DFT results

Within BEEF-vdW, orthorhombic Au$_{7}$Zn$_{2}$Ga$_{2}$ (space group Imm2, orthorhombic) is found to have a mean density of states in a window of roughly ±0.4 eV centred on E$_{F}$ of 0.285 states/eV per atom.

CrRh2Pt3 (space group Cm) was studied in PET-OMat-S (machine-learned potential), where its bulk modulus B$_{0}$ equals 233 GPa.

K3MoSe4 (space group I-43m) was studied in r²SCAN, where its a equals 7.979 angstrom, its D$_{calc}$ equals 3.459 g cm⁻³, its average distance from each atom to its closest neighbor equals 2.707 angstrom and its average bond length from K to its 4 closest atoms equals 3.258 angstrom.

Within mTASK, triclinic SrCa$_{5}$Ir$_{2}$O$_{12}$ (space group P1, triclinic) is found to have a total magnetic moment per atom of 0.3 μB/atom.

tetragonal Ti$_{2}$PdSi$_{2}$ (space group P4/mbm, tetragonal) was studied in GGA-PBEsol, where its enthalpy of formation equals -0.9 eV/atom.

Pb substituting for Sn in SnGe5Si2 (space group I-4) (1 in 5) was studied in r²SCAN, where its a equals 5.730 angstrom, its c lattice constant equals 11.42 angstrom, its avg. dopant–NN distance (4 neighbors) equals 2.667 angstrom and its volumetric strain based on volume per atom equals 0.419 %.

Within r²SCAN, the (100) surface of NbNi8 (space group I4/mmm) (11.2 Å film) (remark: doubtful) is found to have a work function φ of 4.7 eV.

Within BLYP, orthorhombic Rb$_{4}$O$_{8}$I$_{3}$Cl (space group Imm2, orthorhombic) (remark: doubtful: it includes the strain energy of another functional's geometry) is found to have a ΔE$_{mix}$ vs. Cmcm RbO$_{2}$Cl and Cmcm RbO$_{2}$I of 8.645 meV/atom.

Within GGA-PBEsol, a (010)-oriented surface of orthorhombic BaCu$_{2}$P$_{4}$ (space group Fddd, orthorhombic) (10.0-Å-thick slab) is found to have a work function φ of 3.8 eV.

Within r²SCAN, an O-on-N substitution (next to 6 Zr) in tetragonal HfZr$_{3}$N$_{4}$ (space group P4/mmm, tetragonal) (1 out of 16) is found to have a substitutional energy of -1.4 eV.

A Co-on-Cu substitution in hexagonal AuCu$_{3}$ (space group P6$_{3}$/mmc, hexagonal) (1 out of 18) was studied in HSE (remark: doubtful), where its mean density of states in a window of roughly ±0.4 eV centred on E$_{F}$ equals 0.255 states/eV per atom and its total magnetic moment per cell equals 1.989 Bohr magnetons.

Within PET-OMAD-S+D3(BJ) (machine-learned potential), a B-on-Ge substitution (site 5 of 5) in trigonal GeC (space group P3m1, trigonal) (1 out of 15) is found to have a substitutional energy of 0.9 eV.

Within GGA-PBEsol, rhombohedral Ga$_{4}$BP$_{5}$ (space group R3m, rhombohedral) is found to have a V/N of 18 Å3/atom.

Within GGA-PBEsol, a (100)-oriented surface of orthorhombic HfZrZn$_{4}$ (space group Immm, orthorhombic) (6.4-Å-thick slab) is found to have a specific surface energy of 1.9 J/m².

A (010)-oriented surface of orthorhombic RaMg$_{2}$S$_{3}$ (space group Immm, orthorhombic) (10.4-Å-thick slab) was studied in HISS, where its ionisation energy equals 5.8 eV.

An As-on-S substitution (next to 2 Hg and 2 Zn) in tetragonal Cd$_{2}$Hg$_{2}$ZnS$_{5}$ (space group I$\bar{4}$m2, tetragonal) (10% As substitution) was studied in r²SCAN, where its a equals 4.065 angstrom, its c lattice constant equals 29.80 angstrom, its avg. dopant–NN distance (4 neighbors) equals 2.493 angstrom and its volumetric strain based on volume per atom equals 1.076 %.

A neutral vacant Se site (site 2 of 3) in a sheet of HfSnSSe$_{3}$ (24 atoms per supercell, pure elements as reference) was studied in PET-OMat-S+D3(BJ) (machine-learned potential), where its energy of formation equals 1.1 eV.

A (110)-oriented surface of tetragonal Cu$_{4}$As (space group I4/m, tetragonal) (4.1-Å-thick slab) was studied in PET-MAD-S 1.6 (machine-learned potential), where its specific surface energy equals 1.6 J/m².

Within r²SCAN, monoclinic Mg$_{2}$RuIrZn$_{2}$ (space group Pm, monoclinic) is found to have a mean density of states in a window of roughly ±0.4 eV centred on E$_{F}$ of 0.419 states/eV per atom, a near-E$_{F}$ spin polarization of -19.01 % and a highest spin magnetic moment among all atomic sites of 0.789 Bohr magnetons.

A neutral vacant Au site (site 1 of 2) in tetragonal Ca$_{8}$PdAu$_{5}$ (space group I$\bar{4}$, tetragonal) (28 atoms per supercell, pure elements as reference) was studied in vdW-DF-C09, where its energy of formation equals 1.7 eV.

Within r²SCAN, a neutral Ti-on-Cu antisite in Ti2Ir2NiCuGa2 (space group P-4m2) (32-atom cell) is found to have a mean density of states in a window of roughly ±0.4 eV centred on E$_{F}$ of 0.696 states/eV per atom.

A Ni-on-Co substitution (site 2 of 3) in hexagonal RhCo$_{7}$ (space group P$\bar{6}$m2, hexagonal) (1 out of 21) was studied in r²SCAN, where its mean density of states in a window of roughly ±0.4 eV centred on E$_{F}$ equals 0.827 states/eV per atom, its near-E$_{F}$ spin polarization equals -63.45 %, its total magnetic moment per cell equals 39.58 Bohr magnetons and its highest spin magnetic moment among all atomic sites equals 1.949 Bohr magnetons.

Fe substituting for S (site 4 of 8) in AsS2 (space group P21) (1 in 16) was studied in optB88-vdW, where its total magnetic moment per cell equals 2 Bohr magnetons and its highest spin magnetic moment among all atomic sites equals 2.081 Bohr magnetons.

Within PET-OMAD-S (machine-learned potential), a (010)-oriented surface of monoclinic Au$_{7}$Ag$_{5}$ (space group C2/m, monoclinic) (13.0-Å-thick slab) is found to have a specific surface energy of 1.3 J/m².

Within r2SCAN-L, Ni substituting for Ge in A15 Mo3Ge (space group Pm-3n) (1 in 8) is found to have a mean density of states in a window of roughly ±0.4 eV centred on E$_{F}$ of 0.521 states/eV per atom.

Within HSE, a (001)-oriented surface of orthorhombic Nb$_{6}$Mo$_{5}$Ru (space group Immm, orthorhombic) (6.8-Å-thick slab) is found to have a work function φ of 4.7 eV.

Within PET-OMAD-S (machine-learned potential), In3GaAl4N6P2 (space group Cm) is found to have a bulk modulus B$_{0}$ of 134 GPa.

Within r²SCAN, a Sn-on-In substitution in tetragonal SrHg$_{2}$In$_{2}$ (space group I4/mmm, tetragonal) (1 out of 10) is found to have an a of 4.591 angstrom, a c lattice constant of 12.97 angstrom, an avg. dopant–NN distance (8 neighbors) of 3.127 angstrom and a volumetric strain based on volume per atom of -0.006 %.

A (100)-oriented surface of monoclinic LiAuS$_{2}$ (space group C2/m, monoclinic) (13.4-Å-thick slab) was studied in HSEsol, where its calculated VBM–CBM gap equals 1.1 eV.

Within r²SCAN, a Bi-on-Mn substitution in tetragonal MnAl (space group P4/mmm, tetragonal) (12.5% Bi substitution) is found to have a mean density of states in a window of roughly ±0.4 eV centred on E$_{F}$ of 0.490 states/eV per atom, a near-E$_{F}$ spin polarization of -23.17 %, a total magnetic moment per cell of 19.25 Bohr magnetons and a highest spin magnetic moment among all atomic sites of 3.056 Bohr magnetons.

Within GGA-PBEsol, a Mn-on-Al substitution in V$_{2}$AlC MAX phase (1 out of 8) is found to have a mean density of states in a window of roughly ±0.4 eV centred on E$_{F}$ of 0.580 states/eV per atom, a near-E$_{F}$ spin polarization of -1.25 %, a total magnetic moment per cell of 2.178 Bohr magnetons and a highest spin magnetic moment among all atomic sites of 2.866 Bohr magnetons.

triclinic Li$_{4}$Ga$_{4}$S$_{4}$Te$_{3}$Se (space group P1, triclinic) was studied in r²SCAN, where its effective mass of electrons equals 0.37 m₀.